Calculated properties

| Crystal | Symmetry | System | Functional | Result |
|---|---|---|---|---|
| Te (tellurium) | Pm-3m | -2% biaxial strain in the (001) plane | DFT (LDA) | density of states within about 0.2 eV of the Fermi energy 0.536 states/eV per atom; mean Fermi speed 15.94 10⁵ m/s; E(ε) − E(0) 10.53 meV/atom; average in-plane stress (tensile positive) -2.721 GPa |
| Mo<sub>3</sub>CrN<sub>4</sub> | C2/m | - | DFT-PBEsol | heat of formation -0.61 eV/atom |
| ordered Sb<sub>2</sub>Te<sub>0.5</sub>Se<sub>0.5</sub> | P-3m1 | - | SevenNet-0 (machine-learned potential) | atomic volume 31.2 Å³ per atom |
| Sc2V2PtCu | P4/mmm | - | PET-OMat-S (machine-learned potential) | heat of formation -0.13 eV/atom |